Computed values

AsRhS [P213], (001)-oriented surface, d_slab = 11.5 Å / HSE / VBM depth below vacuum 5.42 eV